compound	functional	remark	jump rate per path over the step edge to the lower terrace at 25 °C [s⁻¹]	jump rate per path over the step edge to the lower terrace at 100 °C [s⁻¹]	jump rate per path over the step edge to the lower terrace at 250 °C [s⁻¹]	jump rate per path over the step edge to the lower terrace at 400 °C [s⁻¹]
a single W adatom at a close-packed step of Cu(100)	transition-state theory on r²SCAN+rVV10	this method missed its lab check on barriers; the adatom is metastable, as it's lower once it enters or rearranges the surface; functionals disagree on its spin	2.6e-07	0.0018	43	11000
a single Rh adatom at a B step (with a triangular microfacet) of Ru(0001)	transition-state theory on RPBE with PBEsol's prefactor	the same calculation in r2SCAN+rVV10 missed its lab check on barriers	420000	9.1e+06	3e+08	2.1e+09
a single Cu adatom at a B step (with a triangular microfacet) of Ir(111)	transition-state theory on PBEsol with r²SCAN+rVV10's prefactor	the same calculation in r2SCAN+rVV10 missed its lab check on barriers	340000	8e+06	2.9e+08	2.2e+09
adsorbed Ir monomer at a type-B step (triangular microfacet) on Rh(111)	transition-state theory on r²SCAN+rVV10 with PBEsol's prefactor	this method missed its lab check on barriers; the adatom is metastable, as it's lower once it enters or rearranges the surface; the slab's magnetism may be an artefact	270	24000	4.2e+06	7.4e+07
single Mo adatom at a close-packed step on Mo(110) with In in every other edge site	transition-state theory on PBEsol with r²SCAN+rVV10's prefactor	the same calculation in r2SCAN+rVV10 missed its lab check on barriers; the adatom is metastable, as it's lower once it enters or rearranges the surface; the added element's arrangement is assumed	1.6e-27	1.6e-19	2.1e-10	2.3e-05